Simulation summary

the reaction Mo(PhMe)2(g) + 28/3 O3(g) → Mo(s) + 14 CO2(g) + 8 H2(g) was studied in optB88-vdW//rev-vdW-DF2 (remark: this method missed its lab check, putting depositions too far uphill), where its electronic reaction energy equals -68.35 eV, its reaction free energy with each gas at 1 bar (200 °C) equals -76.42 eV, its reaction free energy with each gas at 1 bar (300 °C) equals -77.90 eV and its reaction free energy with each gas at 1 bar (400 °C) equals -79.38 eV.
an isolated pair of neutral Ne and Lu atoms (lowest electronic state found, relative to the separate atoms) was studied in scalar-relativistic PBE0 (remark: not checked against measurements), where its interaction energy (2 Å apart) equals 1.257 eV, its interaction energy (2.2 Å apart) equals 0.711 eV, its interaction energy (2.4 Å apart) equals 0.421 eV, its interaction energy (2.6 Å apart) equals 0.255 eV, its interaction energy (2.8 Å apart) equals 0.155 eV and its interaction energy (3 Å apart) equals 0.091 eV.
1,3-CHD* → cyclo[CH$_2$CHCHCHCHCH]* + H* on the Ru(10-11) surface (chd: 1,3-cyclohexadiene) was studied in optB88-vdW//rev-vdW-DF2 (remark: the same calculation in rev-vdW-DF2 missed its lab check; the top lies below the separated reactants or products), where its activation barrier from the adsorbed reactant equals -0.07 eV and its energy of the transition state relative to the gas-phase reactant equals -2.56 eV.
An ordered monolayer of the amine C18H39N (R-NH2 → RNH2*, R = octadecyl) on pristine (100) facet of Cu (4.51 molecules per nm², 2 per cell) was studied in optB88-vdW on rev-vdW-DF2 geometries (remark: this kind of calculation missed its lab check; such changes were mostly too negative; noisy by about 0.05 eV), where its change in work function on coating equals -2.67 eV.
the gas-phase reaction SiMe2(NMe2)2 + H2O → SiMe(NMe2)2(OH) + CH4 was studied in transition-state theory on ωB97M(2)//PBE0-D3(BJ) (remark: not checked against measurements; the barrier from the reactants' complex may be much higher), where its log10 of the rate per molecule in s⁻¹ under 100 Pa of the co-reactant (200 °C) equals -20.1, its log10 of the rate per molecule in s⁻¹ under 100 Pa of the co-reactant (300 °C) equals -16.3 and its log10 of the rate per molecule in s⁻¹ under 100 Pa of the co-reactant (400 °C) equals -13.6.
An In atom (bonded to 5 O; 3.33 Å from the defect) at interstitial H (charge -1; as H on metal; nearest metals In at 1.8 Å, Zn at 1.9 Å, Ga at 2.7 Å, In at 2.9 Å and In at 3.3 Å) in a-InGaZnO (In:Ga:Zn = 3:1:1) was studied in DFT (r2SCAN) (remark: not checked against measurements; a learned potential made the glass; usually not the lowest form at this charge; without the cell's charged background, about 0.2 eV higher per unit of positive charge; with the core hole its sign may differ), where its initial-state In 1s binding-energy shift (relative to its element's mean in the defect-free film) equals -0.13 eV and its initial-state In 1s binding-energy shift (relative to the same atom without the defect) equals 0.09 eV.
ion-pair production in the gas phase (e + TiF$_3$(NH$_3$) → NH$_3$⁺ + TiF$_3$⁻ + e) was studied in PBE0-D3(BJ)//ωB97X-D3(BJ) (remark: not checked against measurements), where its thermochemical threshold energy at 0 K equals 10.11 eV.
Within ωB97X-D3(BJ), gaseous BH2(NEt2)⁺ (doublet, cation of: (diethylamino)borane) is found to have a zero-point energy of 4.370 eV.
(cyclopentadienyl)tris(dimethylamido)hafnium adsorbed on a full inhibitor layer of 1,2,4-triazole (bound by triazole + NH2* → C2H2N3* + NH3; 3.4 per nm²), less one molecule per cell, on amorphous Si3N4 with 4.3 NH2 and 4.3 NH per nm² (1.16 nm² cell) was studied in r2SCAN+rVV10 (remark: not checked against measurements; one patch of a glass that a learned potential made; the slab has a lower form), where its molecular adsorption energy (negative if bound) equals -1.15 eV.
zinc interstitial in amorphous AlN (charge +1, Fermi level at mid-gap, mean over cells' lowest sites) was studied in DFT (r2SCAN) (remark: not checked against measurements; a learned potential made the glass), where its solution energy (against bulk Zn) equals 1.67 eV and its solution energy (against a free Zn atom) equals 0.20 eV.
(10-10) cleavage through a layer of substitutional Ga on Al sites in AlN in P6$_3$mc (wurtzite structure, 1.62 Ga per nm² or 1 per 4 primitive cells of the plane, neutral cell, cut between atomic planes 1.79 Å apart, with Al and N outermost on both sides) was studied in PBEsol on rescaled r2SCAN geometries (remark: not checked against measurements), where its change in the rigid work of separation per Ga atom (from the pure crystal's) equals -0.40 eV, its peak traction (in rigid separation, estimated at r2SCAN's peak opening) equals 41.7 GPa and its relative change in the peak traction (from the pure crystal's, estimated at r2SCAN's peak opening) equals -0.8 %.
Within r2SCAN+rVV10, the reaction C3H7Cl2OSi* + H* → C3H8Cl2OSi at a full inhibitor layer of trichloro(propyl)silane (bound by Si(nPr)Cl3 + H* → SiC3H7Cl2* + HCl; 2.7 per nm²) on OH-terminated amorphous Al$_2$O$_3$ (7.2 OH nm⁻²) (1.11 nm² cell) (remark: this method missed its lab check on layers' densities and losses; one patch of a glass that a learned potential made; the slab has a lower form) is found to have an activation barrier of 0.75 eV, a reaction energy (to the adsorbed products) of 0.74 eV, a reaction energy (to the separated products) of 1.77 eV and a desorption energy of the gaseous product of 1.03 eV.
A Mo-for-Ta substitution in B-Ta$_2$O$_5$ was studied in hybrid DFT (HSE06) (remark: less sure for a partly filled d or f shell; a charge may not be stable; the host's gap is unsure), where its transition level above valence band (0/-1) equals 3.43 eV, its transition level below conduction band (0/-1) equals 1.33 eV, its transition level above valence band (-1/-2) equals 3.65 eV and its transition level below conduction band (-1/-2) equals 1.11 eV.
the F–Ru pair (neutral atoms, isolated) (lowest electronic state found, relative to the separate atoms) was studied in scalar-relativistic Hartree-Fock (remark: not checked against measurements), where its interaction energy (0.2 Å apart) equals 7516.9 eV, its interaction energy (0.25 Å apart) equals 4671.9 eV, its interaction energy (0.3 Å apart) equals 3039.8 eV, its interaction energy (0.35 Å apart) equals 2070.3 eV, its interaction energy (0.4 Å apart) equals 1469.3 eV and its interaction energy (0.45 Å apart) equals 1074.3 eV.
the reaction CNH* → NH* + C* on W(110) was studied in RPBE//rev-vdW-DF2 (remark: not checked against measurements), where its reaction energy (each species adsorbed separately) equals -1.13 eV.
gaseous PMe2(NHMe) was studied in PBE0-D3(BJ), where its dipole moment equals 1.55 D, its HOMO energy equals -6.36 eV, its calculated HOMO-LUMO gap equals 6.15 eV, its zero-point energy equals 341.7 kJ/mol, its standard entropy at 298 K equals 359 J/(mol K) and its harmonic wavenumber of the strongest infrared band equals 3004 cm-1.